Measurements on NiMnSb (C1b, F-43m) at ambient pressure find a saturation moment per atom of 1.3 μB. We ran DFT (PBE) on half-Heusler NiMnSb in F-43m (at 20 GPa) and found that its net magnetic moment μ is 1.31 Bohr magnetons per atom. When hexagonal Al2NP in P-6m2, no. 187 is calculated with PBE+D3(BJ) (remark: without LO-TO splitting), the highest-frequency Γ mode without LO–TO splitting is 742 cm-1.